Computed values

At the derived from Eliashberg theory (on r²SCAN's linear response, with PBEsol's spin-orbit correction) level, barium antimonide (Ba2Sb) in #139 shows a thermodynamic critical field H_c at 0 K of 0 mT.
According to derived from Eliashberg theory (on r²SCAN's linear response, with PBEsol's spin-orbit correction), Sc2SbS in #62 has a thermodynamic critical field H_c at 0 K of 0 mT.